{"compound": "Al3 Ru2", "space_group": "I4/mmm, no. 139", "system": "F at a vacancy of Ru near Ru on Al's site, replacing one 2a Al atom", "method": "RPBE + defect scattering theory", "remark": "not checked against measurements", "direction-averaged residual resistivity per atomic percent in the dilute limit [μΩ cm per at.%]": 87.1}
{"compound": "Al3 Lu1", "space_group": "Pm-3m, no. 221", "system": "one excess Lu atom, kick-out configuration on an Al site", "method": "RPBE + defect scattering theory", "remark": "not checked against measurements; less reliable, as a host atom has left its site; another form may be the real one", "residual resistivity per atomic percent in the dilute limit [μΩ cm per at.%]": 27.7}